When Fe7Co6Ni (P2/m) is calculated with r2SCAN, the net spin moment is 2.34 Bohr magnetons per atom.